Simulation summary

(001)-oriented cubic sodium thioantimonate surface, slab thickness = 14.2 Å
functional: DFT (PBEsol)
electron affinity: 4.15 eV